r²SCAN gives Ag$_5$PtPd$_2$ [Immm] an absorption cross section per unit volume of a small sphere in water from 400 to 700 nm of 21 μm²/μm³ and an absorption cross section per unit volume of a small sphere in water from 700 to 1350 nm of 5.2 μm²/μm³.
r²SCAN gives Sn$_3$Pd$_2$RhScLa$_2$ [Amm2] a number of 5p electrons per tin atom in filled states of 2.8 and a barycentre of the filled part of the Sn 5p band referenced to the Fermi energy of -2.57 eV.
r²SCAN gives Ga$_2$Pt$_2$PdLa [Cmmm] a R(450 nm) of 44 %, a R(550 nm) of 58 %, a R(633 nm) of 58 % and a R(650 nm) of 58 %.
r²SCAN gives GaZnMg$_6$ [Amm2] a perceptual lightness L* of 95, a colour parameter a* of 0.00, a yellowness (b*) of -1 and a CIELAB chroma C* of 1.
r²SCAN+U+rVV10 predicts that CuF2·2H2O [C2/m] has a magnetization M of 0.00 μB/atom.
r²SCAN shifted to the HSE06 gap gives gallium tantalate [I4$_1$md] a n(0) of 2.10, a high-frequency dielectric constant of 4.39, a n at 589 nm of 2.14, a long-wavelength refractive-index anisotropy of 0.097, a 589 nm birefringence of 0.100 and a reciprocal dispersive power of 33.
r²SCAN predicts that fcc scandium trihydride has an imaginary part of the dielectric constant due to interband transitions at 3 eV of 11 and an imaginary part of the dielectric constant due to interband transitions at 5 eV of 5.3.
r²SCAN predicts that GaNi$_2$P [P2$_1$/c] has an average Bader volume of Ni of 11.2 Å³, an average Bader volume of Ga of 13.2 Å³ and an average Bader volume of P of 14.0 Å³.